DFT results

Compound & Symmetry & System & Method & Remark & Result \\
\hline
dissociative electron ionisation of an isolated InF$_2$Br molecule into InFBr⁺, atomic fluorine and 2 outgoing electrons & - & - & B2GP-PLYP-D3(BJ)//ωB97X-D3(BJ) & not checked against measurements & thermochemical threshold energy at 0 K 12.69 eV \\
*CH$_3$N(CH$_3$)CH$_2$CHN(CH$_3$)CH$_3$ → *CH$_3$N(CH$_3$)CH$_2$CN(CH$_3$)CH$_3$ + *H on the Al/Ni-terminated NiAl(110) facet & - & - & harmonic transition-state theory on r²SCAN+rVV10//rev-vdW-DF2 & the same calculation in rev-vdW-DF2 missed its lab check on barriers & log10 of the forward rate constant in s⁻¹ (200 °C) 4.9; log10 of the forward rate constant in s⁻¹ (300 °C) 6.4; log10 of the forward rate constant in s⁻¹ (400 °C) 7.4; log10 of the backward rate constant in s⁻¹ (300 °C, per site at unit coverages) 6.5 \\
bare Mo(110) & - & ordered monolayer of the alkyne C10H18 (R-C≡CH → RCC* + ½ H2, R = octyl), 3.58 molecules per nm², 1 per cell & r²SCAN+rVV10 on rev-vdW-DF2 geometries & not checked against measurements & reaction energy per molecule (from the uncoated surface and the gas, negative if favourable) -4.36 eV; work function of the uncoated surface 4.76 eV \\
cyclo[CH2CH2CH2CHCH] adsorbed on Si-terminated IrSi(011) (axes b < a < c) & - & - & r²SCAN+rVV10//rev-vdW-DF2 & the same calculation in rev-vdW-DF2 missed its lab check & adsorption energy (negative if bound) -1.45 eV; formation energy (against CH4(g) and H2(g)) 3.97 eV \\
AlAgLi$_2$ & F$\bar{4}$3m, No. 216 & (111)-oriented single crystal, current in the (111) plane at 90° to [10$\bar{1}$], completely diffuse boundary scattering at the surfaces & r²SCAN + a Boltzmann size-effect model & not checked against measurements; its bulk resistivity comes from a calculation that missed its lab check & thin-film resistivity at 295 K (5 nm thick) 15.7 μΩ cm; thin-film resistivity at 295 K (10 nm thick) 11.2 μΩ cm; thin-film resistivity at 295 K (20 nm thick) 8.78 μΩ cm \\
Cu & Fm$\bar{3}$m, No. 225 & (111) CTB, ε$_∥$ = +2% (biaxial, in-plane, tension positive) & r2SCAN & not checked against measurements & fault energy 27.5 mJ/m² \\
a-SiO$_2$ slab with 4.1 surface OH per nm² & - & reaction O-H* + Ru(EtCp)2 → O-Ru(EtCp)* + EtCpH (Ru(EtCp)2 = bis(ethylcyclopentadienyl)ruthenium) at a full inhibitor layer of butyl(dimethylamino)dimethylsilane (bound by SiMe2(nBu)(NMe2) + H* → SiC6H15* + C2H7N; 2.1 per nm²), 1.45 nm² periodic slab model & r²SCAN+rVV10 & not checked against measurements; one patch of a glass that a learned potential made; the separated products may be too high; the slab has a lower form & reaction energy (from the separated reactants to the separated products) 2.33 eV \\
bimolecular gas-phase exchange SiH$_2$Cl$_2$ + Zn(C$_2$H$_5$)$_2$ → SiHCl$_2$CH$_2$CH$_3$ + ZnH(C$_2$H$_5$) & - & - & PBE0-D3(BJ)//ωB97X-D3(BJ) & not checked against measurements & activation enthalpy at 298 K (from separated reactants, singlet path) 85.7 kJ/mol \\
In$_2$O$_3$ in the amorphous state & - & O atom (bonded to 4 In; 2.82 Å from the defect) at interstitial H (charge -1; as a hydroxyl; nearest metals In at 2.6 Å, In at 2.7 Å, In at 2.8 Å, In at 2.9 Å and In at 2.9 Å) & r2SCAN & such values missed their lab check; a learned potential made the glass; it may ionize in a larger cell; metals trap two of the electrons, and in HSE06 such forms are almost never as stable as charge +1; includes a lasting rearrangement of the glass & quadrupole coupling C_Q of ¹⁷O -1.61 MHz; field-gradient asymmetry η 0.55 \\
CaTiO$_3$ perovskite with 2 Y on Ti sites and 1 oxygen vacancy per 8 f.u. & - & lowest-energy configuration found, zero stress, space group P1, pseudocubic axes with a ≤ b ≤ c & r²SCAN+rVV10 & not checked against measurements & lattice constant a 3.861 Å; lattice constant b 3.878 Å; lattice constant c 4.009 Å; volume per formula unit 60.02 Å³; mean bond angle at the anions that join octahedra 147.4 degrees; largest deviation of a cell angle from 90° 0.5 degrees \\
monoclinic HfO2(010) between Mo(110) electrodes & - & model's 5 Mo atoms bonded to eight Mo and two O in the electrode in a stack & PBEsol on r²SCAN geometries & atoms' shifts narrowly missed their lab check; one small model of the interface & mean initial-state Mo 3d binding-energy shift (relative to the mean line inside the electrode) 0.32 eV; lowest initial-state Mo 3d binding-energy shift (relative to the mean line inside the electrode) 0.21 eV; highest initial-state Mo 3d binding-energy shift (relative to the mean line inside the electrode) 0.44 eV \\
a-InGaZnO$_4$ slab with 6.9 surface OH per nm² & - & reaction O-[C3H9Si]* + HfCl4 → O-HfCl3* + [C3H9Si]Cl at a full inhibitor layer of (dimethylamino)trimethylsilane (bound by SiMe3(NMe2) + H* → SiC3H9* + C2H7N; 3.4 per nm²), less one molecule per cell,, 10 Pa gas pressure, 1.16 nm² cell & transition-state theory on ωB97M-V//r²SCAN+rVV10 & not checked against measurements; includes a rearrangement of the surface; one patch of a glass that a learned potential made; the slab has a lower form; with estimated vibrations & log10 of the net rate per site in s⁻¹, ignoring competing reactions (150 °C) -6.6; log10 of the net rate per site in s⁻¹, ignoring competing reactions (250 °C) -5.5; log10 of the net rate per site in s⁻¹, ignoring competing reactions (350 °C) -4.7 \\